Simulation summary

With r²SCAN on r²SCAN+rVV10 geometries, we obtain for an m-Hf₀.₅Zr₀.₅O₂ (1̄11) slab in vacuum (P21/c, 6 cation layers) (Hf and Zr in alternate planes, bare, doped with 1 Ta for Hf and 1 N for O per 44 Å² cell, dopants in the middle layers) (remark: not checked against measurements) an energy of solution with monoclinic TaON as reactant and monoclinic HfO₂ as product of 0.469 eV per Ta and an abs. change in face-to-face E_vac offset (doped vs. undoped) of 0.17 eV.
Calculations on a lead-on-zirconium substitution in monoclinic zirconia (charge -1, spin 1/2, about C1 symmetry, nucleus: Pb with 7 O at 2.17 to 2.48 Å, part of the defect and with the most spin) with PBEsol on HSE06 geometries (remark: this charge is never the stable one) yield a Voronoi spin population of the atom of 0.285 electrons.
Calculations on the etch step (*O)SiF3 + CF3(g) → *O• + SiF3(CF3)(g) (CF3• breaking the last Si-O back bond, from the Si side; once the site has reacted with 2 HF) on α-cristobalite SiO₂(101) slab terminated with F at an areal density of 4.9 nm⁻² (in-plane cell area of 1.63 nm²) with r²SCAN+rVV10 yield a ZPE(TS) − ZPE(adsorbed reactant) of -0.06 eV, a zero-point correction to the barrier measured from the separated reactants of -0.03 eV, a ZPE correction to E_ads (before reaction) of 0.02 eV and a vibrational zero-point energy of the separated products relative to that of the separated reactants of -0.03 eV.
Calculations on an O atom (of a hydroxyl; neighbours Zn at 2.01 Å (which has 4 O), Zn at 2.03 Å (4 O), Zn at 2.07 Å (4 O); H at 0.968 Å; 0.97 Å from the defect) at interstitial H (charge +1; as a hydroxyl; nearest metals Zn at 2.3 Å, Zn at 2.5 Å, Zn at 2.5 Å, Zn at 2.6 Å and Zn at 2.7 Å) in amorphous Ga-Zn oxide (Ga:Zn = 1:5) with LAK on r²SCAN geometries (remark: such values missed their lab check; a learned potential made the glass) yield a ¹⁷O C_Q of -6.56 MHz and an electric field gradient asymmetry parameter of 0.11.
Calculations on MoH2Cp2 adsorbed on Mo/Si-terminated tetragonal MoSi2(110) with optB88-vdW//rev-vdW-DF2 (remark: the same calculation in rev-vdW-DF2 missed its lab check) yield a binding energy to the surface (negative if bound) of -2.83 eV and a formation energy, ΔE_form, using solid Mo, CH₄ gas and H₂ gas as references of 8.95 eV.
With r²SCAN, we obtain for diffusion of the interstitial F along the coincidence interface of tetragonal WSi2(110) with Ti-terminated TiN(111) (lattices matched 4:9 by surface cells, in-plane rotation 0.2°, TiN lattice strained to fit by 1.2% and 0.4%) (remark: this method missed its lab check; an idealized interface) a migration energy along [1̄11] of 1.65 eV, an E_m in the plane, perpendicular to [1̄11] of 1.65 eV, a minimum migration barrier over directions, relative to the bulk value of 1.33 eV and a migration barrier in the easiest direction minus the bulk's, plus the segregation energy of -3.13 eV.
With HSE, we obtain for a titanium-on-boron substitution in cubic boron arsenide (N↑ − N↓ equivalent to 0 μB at q = +1 and 1 μB at q = 0, higher-lying local minimum at q = 0) (remark: it has rearranged away from the named sites; such values missed their lab check) an E_rel (q = +1, from the q = 0 geometry) of 0.18 eV, a Huang–Rhys S of the final charge state +1 after a vertical transition at the geometry of charge state 0 of 10, a ħω_eff, charge state q = +1, along the +1/0 configuration coordinate of 19 meV, an E_rel (q = 0, from the q = +1 geometry) of 0.13 eV, a Huang–Rhys S of the final charge state 0 after a vertical transition at the geometry of charge state +1 of 8.0 and a ħω_eff, charge state q = 0, along the +1/0 configuration coordinate of 16 meV.
Calculations on a chromium-on-aluminum substitution in cubic aluminum phosphide (charge state +1, 2 unpaired electrons, free-carrier scattering neglected, defect concentration 1 × 10²⁰ cm⁻³) with r²SCAN + T-matrix and Boltzmann transport (remark: this method missed its lab check on dopants that give free carriers; the defect's scattering is probably a little low; leaves out scattering by the defect's spin or reorientation) yield a lattice thermal conductivity at 300 K with a boundary scattering length of 20 nm of 11.6 W m⁻¹ K⁻¹, a lattice thermal conductivity at 300 K with a boundary scattering length of 100 nm of 25.0 W m⁻¹ K⁻¹ and a lattice thermal conductivity at 300 K with a boundary scattering length of 1000 nm of 45.9 W m⁻¹ K⁻¹.
With r²SCAN+rVV10, we obtain for the polar Pca2₁ phase of Hf₀.₅Zr₀.₅O₂ with 6.25 cat.% Sr and compensating vacancies on 3.12% of O sites (in-plane lattice fixed to the polar phase's (111) plane at +2% biaxial strain, most stable orientation of this phase, one Hf₁₅Zr₁₅Sr₂O₆₂ special quasirandom structure) (remark: the best-oriented polar phase is strongly distorted) an effective coordination number (ECN) of Sr of 6.9, an average bond length of Sr of 2.502 Å, an effective coordination number (ECN) of Hf of 6.5, an average bond length of Hf of 2.128 Å, an effective coordination number (ECN) of Zr of 6.4 and an average bond length of Zr of 2.144 Å.
Calculations on a complex of the oxygen vacancy and a hafnium-on-yttrium substitution in cubic yttrium oxide (charge 0, spin 1/2, on the Y site with 6 O at a mean 2.28 Å, about C1 symmetry, nucleus: O with 4 Y at 2.24 to 2.31 Å, 4.46 Å from the atom with the most spin) with r²SCAN on HSE06 geometries (remark: in a test radical the isotropic part was over 25% off the all-electron value) yield an a_iso(¹⁷O) of -8.43 MHz and a ¹⁷O dipolar hyperfine coupling T (A∥ = a_iso + 2T) of -2.14 MHz.
Calculations on Nb-doped Σ3 (112)[11̄0] symmetric tilt grain boundary of fcc Cu (one segregated atom for every 0.63 nm² of boundary) with r²SCAN (remark: not checked against measurements) yield a FS segregation energy with the solute staying at the site exposed by cleavage, substitutional site in bulk Cu as zero (negative = bound) of 0.05 eV.
With BEEF-vdW on rev-vdW-DF2 geometries, we obtain for an ordered monolayer of the carboxylic acid C11H5F17O2 (R-COOH → RCOO* + ½ H2, R = 1H,1H,2H,2H-perfluorodecyl) on bare Ni(111) (3.21 molecules per nm², 1 per cell) (remark: not checked against measurements) an energy of reaction per attached molecule starting from the unfunctionalised substrate and the gas (negative if downhill) of -1.45 eV and a work function of the surface without the monolayer of 5.28 eV.
With G0W0@ωB97X-D3(BJ)//ωB97X-D3(BJ), we obtain for gaseous Pt(CO)2(PF3) (name: dicarbonyl(trifluorophosphine)platinum) (remark: not checked against measurements) a binding energy of occupied level 13, counted from the highest, with levels of like energy grouped of 19.6 eV, a binding energy of occupied level 14, counted from the highest, with levels of like energy grouped of 22.7 eV, a binding energy of occupied level 15, counted from the highest, with levels of like energy grouped of 35.4 eV, a binding energy of occupied level 16, counted from the highest, with levels of like energy grouped of 38.4 eV and a binding energy of occupied level 17, counted from the highest, with levels of like energy grouped of 39.9 eV.
With r²SCAN, we obtain for Arᵢ migration in gallium phosphide (path: the lowest for long-range travel, charge 0) (remark: not checked against measurements) an E_mig of 0.84 eV, a migration volume (positive if pressure raises the barrier) of 2.8 Å^3, a strain derivative of the migration barrier for biaxial strain in the (001) plane (tensile positive), minimum over orientations of -20 meV/%, a rate of change of the diffusion barrier with equibiaxial tensile strain in the (001) plane, highest value over orientations of -17 meV/%, a (∂E_m/∂ε)_min over orientations, uniaxial stress along [110], tension positive of -66 meV/% and a max. dE_m/dε over orientations (uniaxial stress ∥ [110], tensile ε > 0) of 50 meV/%.
Calculations on β-H elimination from adsorbed CpRu(CO)2(C2H5) to CpRu(CO)2(C2H4)* + H* on Ru(101̄5) precovered with 4.1 C₂H₅/nm² (A = 1.69 nm²) with RPBE//rev-vdW-DF2 (remark: the reactant is unbound in this method, so this means little) yield an E_TS − E_IS, with the adsorbed reactant as initial state of 1.23 eV.
Calculations on the ligand transfer F* + SiCl3(CH3) → Cl* + SiFCl2(CH3), which hands Cl to a top Zn atom (originally bonded to 5 F) on ZnF₂(110) (cell area 1.65 nm²) with r²SCAN+rVV10 (remark: this method missed its lab check on barriers) yield an intrinsic barrier from the adsorbed state of 0.80 eV, an E_TS − E_separated reactants of -0.24 eV and a reverse activation energy from the adsorbed products of 1.05 eV.
With GGA-PBEsol, we obtain for perovskite BaZrO3 with 1 In for Zr and 1 Ta for Zr in 8 formula units (lowest arrangement found, stress-free, space group P-1, pseudocubic axes a ≤ b ≤ c) (remark: the same calculation in PBEsol on the r2SCAN+rVV10 structure missed its lab check; its symmetry isn't settled) an electronic contribution to the permittivity along a of 4.91, a high-frequency dielectric constant along b of 4.94 and a high-frequency dielectric constant along c of 4.90.
With r²SCAN+rVV10//rev-vdW-DF2, we obtain for Si₂H₆* → SiH₃SiH₂* + H* over Si-terminated tetragonal WSi₂(112) in the presence of 9.6 CO per nm² (A = 1.24 nm²) (remark: the same calculation in rev-vdW-DF2 missed its lab check on clean surfaces' barriers; the surface itself rearranges; the layer rearranges into a lower form than its reference; an adsorbed state may be short-lived; the layer has a lower arrangement that the search missed; counts from the reactant's rearranged layer; the search may have missed a lower arrangement of the layer; may include a further rebuilding of the surface; the layer is metastable; the top lies below the separated reactants or products) an E_TS − E_IS, with the adsorbed reactant as initial state of 1.06 eV.
With GGA-PBEsol, we obtain for AlN, layered hexagonal, buckling suppressed by constraint, cation-site dopants Ca (8.33%) and Hf (8.33%) (lattice-matched in plane to wurtzite (0001), biaxially strained by +1%, one SQS supercell (Al₄₀Ca₄Hf₄N₄₈)) (remark: not checked against measurements) an a lattice parameter of 3.243 Å and a cell parameter c of 4.474 Å.
Calculations on an NbOI2-type monolayer of TaOClBr (Cl above, Br below) (in a form with no polar shift, on the polar form's lattice) with DFT-LDA (remark: not checked against measurements; it has no polar well) yield an energy change on going from the polar form to this one of 0.01 meV per 8-atom cell.
Calculations on Si-substituted AlAs (F-43m, 3.12% Si occupancy on the Al site, 6.8×10²⁰ cm⁻³) (periodic charge-neutral doping, pristine r2SCAN lattice constants, SOC not included) with LAK on r²SCAN geometries (remark: the same calculation in HSE06 missed its lab check) yield a calculated E_g(charged) − E_g(neutral) for the undoped host with as many extra electrons in jellium of -0.002 eV, a m*_opt (undoped host + jellium, same electron concentration) of 0.433 m_0 and an unscreened ω_p of the jellium-compensated pristine host at equal electron concentration of 1.48 eV.
Calculations on the reaction Hf-O + H2 → Hf-H + H-O of one molecule with one Hf-O bond in amorphous HfAl2O5 (lowest found in a search over such bonds) with rev-vdW-DF2 on r²SCAN+rVV10 geometries (remark: barely checked against measurements; a learned potential made the glass; probably about 0.2 eV too low, to judge by coupled cluster on molecules; the search is unsure in glasses with a metal; the attacked bond doesn't fully break) yield a ΔE‡ (relative to the separated gas molecule and glass) of 1.34 eV.
With HSE06 ΔSCF on r²SCAN+rVV10 geometries, we obtain for an N atom (in C9H17N2Zr; bonded to 2 C and Zr; accepting an H bond from O; one of 2 alike) of the adsorbed product of the step O-H* + ZrCp(NMe2)3 → O-Zr(C5H5)(NMe2)2* + HNMe2 on Ge(100)-(2×1):H,OH with one of each on every dimer and all OH along the same edge of the row (at a coverage of 0.78/nm²) (remark: not checked against measurements; the product may have lower forms) a ΔE_B N 1s relative to ZrCp(NMe2)3 in the gas phase, N with 2 C and Zr neighbours, averaged over 3 atoms of -0.44 eV.
Calculations on tantalum at an interstitial site in β-silicon nitride (total magnetization (μB): 2 for q = +1, 1 for q = 0) with HISS (remark: such barriers missed their lab check, and real ones can be far lower) yield a height of the crossing point above the initial-state minimum in the configuration coordinate diagram, electron capture at q = +1 of 1.17 eV and a nonradiative electron capture barrier in the Marcus approximation, charge state +1 before capture of 0.87 eV.
Calculations on Sb3 cluster adsorbed on the bare WC(0001) surface with W termination (lowest-energy structure found, unreacted with the surface) with RPBE (remark: the same calculation in r2SCAN+rVV10 missed its lab check) yield an E_b = [n E_adatom/slab − E_cluster/slab − (n − 1) E_slab]/n of 0.06 eV, an energy cost of splitting off one atom as an isolated adatom of 0.22 eV and a binding energy per atom relative to free atoms (positive = bound) of 3.91 eV.
Calculations on the band of the C-H stretch of CH3 bonded to N (the 3rd highest in wavenumber of 3 such; 6 modes per cell) at the reacting site after the step O-H* + Hf(NMe2)4 → O-Hf(NMe2)3* + HNMe2 on hydroxylated MgO(111) with 13.1 bridging OH groups per nm² (simulation cell of 0.9 nm²) with r²SCAN+rVV10 (remark: such values missed their lab check in r2SCAN+rVV10; the product may have lower forms) yield an intensity-weighted ⟨ν̃_harm⟩ of 2862 cm^-1, an anharmonic wavenumber estimated from a Morse potential of 2733 cm^-1 and a harmonic frequency with H replaced by D of 2074 cm^-1.
Calculations on an added Cl atom (bonded to 1 Ta at 2.48 Å and 2 Hf at 2.52 to 2.56 Å; 2.2 Å into the monoclinic HfO2(001) from the electrode's outer plane) at Cl on O's site (2.2 Å into the monoclinic HfO2(001) from the electrode's outer plane) in a stack of monoclinic HfO₂(001) sandwiched between TaN(001) electrodes with r²SCAN ΔSCF (remark: atoms' shifts narrowly missed their lab check; one small model of the interface; the stack has a lower, rebuilt form; the oxide's binding energies are probably too high) yield a Cl 2p3/2 XPS peak position in binding energy (E_F = 0, calibrated to one measured peak) of 200.95 eV.
With r²SCAN, we obtain for interstitial Zn in amorphous GeO₂ (q = 0, average of the lowest-energy sites of the cells) (remark: not checked against measurements; a learned potential made the glass) a solution energy with bulk zinc as the reference state of -0.47 eV and a solution energy relative to an isolated Zn atom of -1.95 eV.
Calculations on an O atom (bonded to 1 In, 1 Ga and 1 Zn; 3.14 Å from the defect) at an O vacancy holding one H (charge +1; as H on metal; the missing O was bonded to 1 In, 1 Ga and 2 Zn; nearest metals Zn at 1.9 Å, Zn at 2.0 Å, Ga at 2.4 Å, In at 2.4 Å and Zn at 2.9 Å) in amorphous multicomponent oxide with In, Ga and Zn cations in a mole ratio of 1:3:6 with LAK on r²SCAN geometries (remark: such values missed their lab check; a learned potential made the glass) yield a ¹⁷O C_Q of 3.18 MHz.
With harmonic transition-state theory on RPBE//rev-vdW-DF2, we obtain for the surface reaction SiClN(C(CH₃)(NCH(CH₃)₂))(CH(CH₃)₂)(ads) → SiN(C(CH₃)(NCH(CH₃)₂))(CH(CH₃)₂)(ads) + Cl(ads) on CoSi₂(110) with Co/Si termination (remark: an earlier saddle may be higher; no saddle was found on the path) a log10(k_f/s⁻¹) at 200 °C of 11.0, a log10(k_f/s⁻¹) at 300 °C of 11.6, a log10(k_f/s⁻¹) at 400 °C of 12.0 and a log10 of the backward rate constant in site⁻¹ s⁻¹ at 300 °C and unit coverages of 2.7.
Calculations on an O vacancy with extra NH, near the a-La₂O₃/a-SiO₂ interface (1.8 Å into the a-La₂O₃ from interface 1) with HSE (remark: one site in one model) yield a net spin polarization N↑ − N↓ in charge state 0 of 0.00 Bohr magnetons.
With ωB97M-V/SMD//B3LYP-D4, we obtain for the eighth transition state in the aqueous cleavage of the Si-N bond of Si(NH2)3-N(SiH3)2 (a cluster model of silicon nitride) by HF with H3PO4 (3 further explicit waters, etchant at 1 mol/L, its parts already together, associative path; at this point: Si-F forms) a Wiberg bond order between the central Si and the leaving N of 0.72, an IAO partial charge of the central Si of 1.75 e, a net atomic charge of the leaving N from IAO population analysis of -1.34 e and a WBI(Si–F, forming) of 0.10.